DFT results

| formula | symmetry | case | functional | remark | result |
|---|---|---|---|---|---|
| Na2PdS2 | Cmc2_1 | - | r2SCAN | signs depend on the cell's orientation | ionic part of the EO coefficient r51 -0.69 pm/V; ionic part of the EO coefficient r33 2.66 pm/V; ionic part of the EO coefficient r13 0.09 pm/V; ionic part of the EO coefficient r23 -1.23 pm/V; ionic part of the EO coefficient r42 -0.09 pm/V |
| ZrZn | Pm-3m | n-type carriers | HSE06 + SOC | - | Seebeck coefficient S at room temperature and doping concentration 1e+18 cm⁻³ 35 μV K⁻¹; Seebeck coefficient S at room temperature and doping concentration 1e+19 cm⁻³ 35 μV K⁻¹; Seebeck coefficient S at room temperature and doping concentration 1e+20 cm⁻³ 30 μV K⁻¹; Seebeck coefficient S at room temperature and doping concentration 1e+21 cm⁻³ -44 μV K⁻¹ |
| KInP2S7 | C2 | - | r2SCAN | - | high-frequency dielectric constant 4.51; refractive index n 2.12; birefringence magnitude 0.296; below-bandgap Fresnel reflectance 0.129; α_e 36.3 Å³ per formula unit; frequency of the highest polar LO mode 631 1/cm |
| SrCaMgSbP | Cmc2_1 | - | r2SCAN+rVV10 and r2SCAN | - | maximum thickness-shear electromechanical coupling coefficient k² 4.9 %; largest thin-film piezoelectric coefficient e_31,f 0.71 C/m2; energy-harvesting figure of merit FOM_max 3.8 GPa |
| 19H-SiC | - | - | r2SCAN | - | C11 526 GPa; C12 110 GPa; C13 51.5 GPa; C33 576 GPa; C44 173 GPa; C14 8.6 GPa |
| NiPt | I4_1/amd | - | PBEsol | - | ω_p for majority-spin electrons 3.5 eV; majority-spin density of states at the Fermi level 0.20 per eV per atom; majority-spin electron–phonon coupling constant λ 0.082; spin-resolved λ_tr for the majority channel 0.083; minority-spin plasma energy 4.1 eV; minority-spin electronic density of states N_↓(E_F) 0.91 per eV per atom |
| MoFe2B4 | Immm | - | r2SCAN | - | rms atomic displacement of molybdenum per Cartesian direction at 0 K 0.029 Å; rms atomic displacement of iron per Cartesian direction at 0 K 0.037 Å; rms atomic displacement of boron per Cartesian direction at 0 K 0.053 Å |
| MgPt3O6 | Cmmm | at 600 K | r2SCAN | - | phonon thermal conductivity along the a axis 13 W/m-K; κ_L along b 9.7 W/m-K; lattice part of the thermal conductivity along c 16 W/m-K |
| Na2GdCl5 | Pnma | - | r2SCAN | - | mean phonon frequency ⟨ω⟩ for Na atoms 104 1/cm; mean phonon frequency ⟨ω⟩ for Gd atoms 110 1/cm; mean phonon frequency ⟨ω⟩ for Cl atoms 155 1/cm |
| Ca4MgSi2N6 | Fddd | n-type carriers | r2SCAN + SOC | - | Seebeck coefficient S at room temperature and doping concentration 1e+18 cm⁻³ -456 μV K⁻¹; Seebeck coefficient S at room temperature and doping concentration 1e+19 cm⁻³ -278 μV K⁻¹; Seebeck coefficient S at room temperature and doping concentration 1e+20 cm⁻³ -158 μV K⁻¹; Seebeck coefficient S at room temperature and doping concentration 1e+21 cm⁻³ -52 μV K⁻¹ |
| Ca3VN3 | Cmcm | - | r2SCAN | - | dω_max/dP 5.6 cm-1/GPa; mode Grüneisen parameter of the highest-frequency phonon 0.68; lowest mode gamma of vibrations at 50 cm-1 or higher 0.09; B 94 GPa |
| LaSiO3F | P-62c | - | r2SCAN | - | rms atomic displacement of lanthanum per Cartesian direction at 0 K 0.034 Å; rms atomic displacement of silicon per Cartesian direction at 0 K 0.041 Å; rms atomic displacement of oxygen per Cartesian direction at 0 K 0.059 Å; rms atomic displacement of fluorine per Cartesian direction at 0 K 0.062 Å |
| RhAsP | P21/c | holes | HSE06 + SOC | - | Seebeck coefficient S at room temperature and doping concentration 1e+18 cm⁻³ 482 μV K⁻¹; Seebeck coefficient S at room temperature and doping concentration 1e+19 cm⁻³ 287 μV K⁻¹; Seebeck coefficient S at room temperature and doping concentration 1e+20 cm⁻³ 109 μV K⁻¹; Seebeck coefficient S at room temperature and doping concentration 1e+21 cm⁻³ 42 μV K⁻¹ |
| Mg2HgZnSe4 | I-42m | - | r2SCAN and r2SCAN+rVV10 | signs depend on the cell's orientation | purely electronic Pockels coefficient r63 2.32 pm/V; purely electronic Pockels coefficient r41 2.50 pm/V |
| chalcopyrite-type CuPN2 | - | n-type carriers | r2SCAN + SOC | - | maximum S²σ/τ at room temperature 3.1 ×10¹⁰ W/(m K² s); maximum S²σ/τ at 600 K 11 ×10¹⁰ W/(m K² s); maximum S²σ/τ at 900 K 23 ×10¹⁰ W/(m K² s) |
| AgSb2F12 | P-1 | Sb 3d5/2 core-level photoemission | HSE06 | - | core-level-to-VBM binding energy difference 524.84 eV |